Simulation summary

* OH-terminated α-cristobalite SiO$_2$(101) bearing 4.9 single Si–OH groups per square nanometer, O atom (in C2H6O2Si; bonded to C and Si; accepting an H bond from O; one of 2 alike) of the adsorbed product of the step O-Si(nPr)(OMe)2* + H → O-Si(OMe)2* + C3H8 (earlier: Si(nPr)(OMe)3 binds at O-H and loses OMe as MeOH), adsorbed at an areal density of 0.61/nm²: r2SCAN on r2SCAN+rVV10 geometries (remark: the product may have lower forms) Bader effective charge of oxygen in the ground state -1.38 e, final-state Bader charge of O, including the core-hole charge -0.80 e, core-hole-induced increase in the adsorbate's Bader electron count (overestimates CT) 0.13, range (max − min) of O 1s shifts over like atoms in the initial-state approximation 0.09 eV
* (2×1) reconstruction of clean Si(001), band of the scissor of SiH2 bonded to Ge and Si (one mode per cell) at the reacting site after the step Si2H6(g) → Si2H5* + H* (at neighbouring atoms of two dimers in one row (bare Si and bare Ge)), in-plane cell area of 2.4 nm²: rev-vdW-DF2 (remark: the product may have lower forms) ν̃_harm 881 cm⁻¹
* gas-phase reaction Hf(OH) → Hf + OH: PBE0-D3(BJ) (remark: not checked against measurements; spin-orbit coupling is treated only roughly) bond-breaking enthalpy at 298 K 520.7 kJ mol⁻¹, reaction entropy at 298 K and 1 bar 106 J/(mol K)
* chlorine substituting for oxygen in amorphous InGaZnO$_4$ generated with a cooling rate of 3 K/ps, O site coordinated by one Ga (1.85 Å), one Zn (1.96 Å) and two In (2.16, 2.38 Å) in the pristine host: HISS (remark: a learned potential made the glass; not checked against measurements; one site in one model) O vacancy filling energy relative to ½Cl$_2$ (q = 0 empty, q = +1 filled, E$_F$ at the CBM, negative if exothermic) -0.59 eV, O vacancy filling energy relative to ½Cl$_2$ (q = +2 empty, q = +1 filled, E$_F$ at the CBM, negative if exothermic) -2.85 eV